Calculated properties

[HISS] V_O + H near the interface of a-HfO2 on a-InGaZn4O7, distance from interface 1 into the amorphous HfO2: 0.2 Å (remark: one site in one model; shallow levels aren't counted; the passivant doesn't stay bonded at the defect; includes a wider rearrangement of the stack): stable charge across the gap of amorphous InGaZn4O7 = 3 e
[HISS] an O vacancy with added F near the interface of amorphous Al2O3 on amorphous InGaZn4O7, 0.7 Å into the amorphous Al2O3 from interface 1 (remark: one site in one model; shallow levels aren't counted): stable charge across the gap of amorphous InGaZn4O7 = 1 e